Pt<sub>4</sub>In<sub>3</sub>Tl (space group Fmmm, no. 69)
functional: DFT (r2SCAN)
mean density of states in a window of roughly ±0.2 eV centred on E<sub>F</sub>: 0.371 states/eV per atom

IrFe<sub>8</sub> (space group I4/mmm, no. 139)
functional: DFT (LDA)
mean density of states in a window of roughly ±0.2 eV centred on E<sub>F</sub>: 1.568 states/eV per atom
maximum atom-resolved spin moment: 0.005 Bohr magnetons

BaCu<sub>2</sub>Ga<sub>5</sub> (space group Immm, no. 71)
functional: DFT (r2SCAN)
mean density of states in a window of roughly ±0.2 eV centred on E<sub>F</sub>: 0.315 states/eV per atom
shear modulus (VRH average): 39.71 GPa
Young's modulus (Voigt–Reuss–Hill average): 99.36 GPa
Voigt-Reuss-Hill Poisson ratio ν<sub>VRH</sub>: 0.251
isotropic aggregate V<sub>P</sub>: 4.192 km s⁻¹
speed of sound (shear waves, polycrystal): 2.417 km s⁻¹

Au3Ni4In2 (space group C2/m)
functional: HSE03+SOC
mean density of states in a window of roughly ±0.2 eV centred on E<sub>F</sub>: 0.341 states/eV per atom

Ti<sub>6</sub>CoZn (space group I4/mmm, no. 139)
functional: DFT (r2SCAN)
mean density of states in a window of roughly ±0.2 eV centred on E<sub>F</sub>: 0.889 states/eV per atom
spin polarization P close to the Fermi level: 5.67 %
maximum atom-resolved spin moment: 1.425 Bohr magnetons

ZrSnSSe<sub>3</sub> (space group Cm, no. 8), +1.6% biaxial strain in the (100) plane
functional: r2SCAN+D3(BJ)-ATM
mean density of states in a window of roughly ±0.2 eV centred on E<sub>F</sub>: 0.141 states/eV per atom
strain energy: 4.507 meV per atom
⟨σ<sub>∥</sub>⟩ (tension positive): 1.743 GPa

hcp Rh
functional: DFT (PBEsol)
mean density of states in a window of roughly ±0.2 eV centred on E<sub>F</sub>: 1.653 states/eV per atom

MgPtNiIn (space group F-43m, no. 216), at 4 GPa
functional: revTPSS
mean density of states in a window of roughly ±0.2 eV centred on E<sub>F</sub>: 0.504 states/eV per atom
average electron speed at the Fermi level: 6.758 10⁵ m/s

CeN (space group Fm-3m), +1% biaxial strain in the (111) plane
functional: LAK
mean density of states in a window of roughly ±0.2 eV centred on E<sub>F</sub>: 1.270 states/eV per atom
average electron speed at the Fermi level: 2.027 10⁵ m/s
strain energy: 2.730 meV per atom
⟨σ<sub>∥</sub>⟩ (tension positive): 2.679 GPa

LaPtO<sub>4</sub> (space group P-1, no. 2)
functional: mBEEF
mean density of states in a window of roughly ±0.2 eV centred on E<sub>F</sub>: 0.566 states/eV per atom

SrAgAs (space group P-6m2, no. 187)
functional: DFT (LDA)
mean density of states in a window of roughly ±0.2 eV centred on E<sub>F</sub>: 0.179 states/eV per atom
average electron speed at the Fermi level: 3.750 10⁵ m/s

TiMn2B4 (space group Immm)
functional: MS-PBEl
mean density of states in a window of roughly ±0.2 eV centred on E<sub>F</sub>: 0.286 states/eV per atom
spin polarization P close to the Fermi level: 1.99 %
maximum atom-resolved spin moment: 2.320 Bohr magnetons

AsSe2 (space group R-3m)
functional: OFR2
mean density of states in a window of roughly ±0.2 eV centred on E<sub>F</sub>: 0.542 states/eV per atom

PtPd<sub>2</sub>Cu (space group P4/mmm, no. 123)
functional: hybrid DFT (HSE06)
mean density of states in a window of roughly ±0.2 eV centred on E<sub>F</sub>: 0.674 states/eV per atom
average electron speed at the Fermi level: 5.097 10⁵ m/s

Ti2MnFeCu2Al2 (space group P-4m2)
functional: DFT (PBEsol)
mean density of states in a window of roughly ±0.2 eV centred on E<sub>F</sub>: 0.743 states/eV per atom
spin polarization P close to the Fermi level: -2.16 %
maximum atom-resolved spin moment: 0.312 Bohr magnetons

TaCo<sub>2</sub> (space group Cmcm, no. 63), on the lattice of TaRh2
functional: DFT (PBEsol)
mean density of states in a window of roughly ±0.2 eV centred on E<sub>F</sub>: 1.154 states/eV per atom
spin polarization P close to the Fermi level: -33.49 %
maximum atom-resolved spin moment: 0.588 Bohr magnetons